DFT results

We ran transition-state theory on rev-vdW-DF2//r2SCAN+rVV10 (no better than guessing on published processes) on the initial uptake of MoF6 with no inhibitor on bare Ta(110) versus amorphous Si3N4 with 4.3 NH2 and 4.3 NH per nm² (precursor at 10 Pa) (remark: this method missed its lab check on sticking probabilities; first steps on ideal surfaces, not a film's selectivity; one patch of a glass that a learned potential made; the slab has a lower form; this approach missed its lab check on selectivity; uptake on Ta(110) may be too high) and found that its log10 of the relative uptake rate on Ta(110) versus Si3N4 at 250 °C is 2.2, its log10 of the relative uptake rate on Ta(110) versus Si3N4 at 400 °C is 2.9 and its log10 of the relative uptake rate on Ta(110) versus Si3N4 at 550 °C is 3.3.